Computed values

crystal, method, theoretical E_gap [eV]
cubic sodium magnesium fluoride, GW (G0W0@LDA), 10.55